Calculated properties

- VMnO4 [P-1]: r2SCAN+rVV10 energy of formation -2.38 eV/atom
- CrB-type scandium monosilicide [Cmcm]: r2SCAN volume 18.1 Å³/atom
- WTaC2 [P6_3/mmc]: r2SCAN density 14.93 g/cm³, cohesive energy 8.09 eV/atom, states at Fermi level 0.157 per eV per atom
- Cr5S7Cl [R3m]: PBE energy of formation -0.70 eV/atom
- mercury(II) bromide iodide [P2_12_12_1]: r2SCAN, on the structure from r2SCAN+rVV10, of the electrons alone refractive index in r2SCAN 2.146, birefringence in r2SCAN 0.263
- CuY2KS4 [C2/m]: r2SCAN net moment 0.00 μB/atom
- SnMg2S4 [I-42m]: DD-RSH-CAM with spin-orbit coupling theoretical excess of the least direct gap over the band gap by DD-RSH-CAM 0.00 eV
- MnKS2 [C2/c]: r2SCAN+rVV10 volume 25.7 Å³/atom